First-principles data

Pb2KF5 [I4/mmm] | DD-r²SCANH | theoretical lowest direct bandgap: 6.567 eV
Ni2Si [Fm-3m] | optB86b-vdW | ΔHf: -0.38 eV/atom; vs lab value: Ni2Si (anti-PbCl2 type, low-temperature form, Pnma): formation enthalpy = -132 kJ/mol (298 K)
W4Ir2PtAg [Pmm2] | vdW-DF-cx | N(E) within ~0.2 eV of EF: 0.533 states/eV per atom
ordered In0.25Al0.75As0.75P0.25 [Amm2] | AK13 | theoretical bandgap: 2.27 eV
Rh2Cu2WNb [Imm2] | r²SCAN+rVV10 | N(E) within ~0.2 eV of EF: 0.958 states/eV per atom
PI5 [P4/nmm] | r²SCAN+rVV10 (remark: doubtful) | N(E) within ~0.4 eV of EF: 0.661 states/eV per atom
Na2CaI4 [C2/m] | HSE06 (remark: doubtful) | hole effective mass (harmonic mean over directions): 0.930 m0
InPd [Pnma] | r2SCAN | optical reflectance for 589 nm light: 55.43 % | refractive index at a wavelength of 589 nm: 1.856 | imaginary part of the refractive index at 589 nm: 2.915 | refractive index at a wavelength of 193 nm: 1.328 | imaginary part of the refractive index at 193 nm: 1.854
ordered Ba0.25Ca0.75O [Cmmm] | vdW-DF2 | electron effective mass m*: 0.60 m0
CdBH5 [C2/c] | PBEsol | ΔHf: 0.07 eV/atom
MnRh [Pm-3m] | PBEsol | magnetic moment per atom: 2.02 μ_B/atom
Co5Cu2 [C2/m] | SevenNet-0 (machine-learned potential) | Hill shear modulus: 47.46 GPa | modulus of elasticity (Hill average): 130.6 GPa | Poisson's ratio (Voigt–Reuss–Hill average): 0.376 | polycrystalline P-wave velocity: 5.156 km/s | vt (polycrystal): 2.298 km/s | Debye temperature from elastic constants: 345.7 K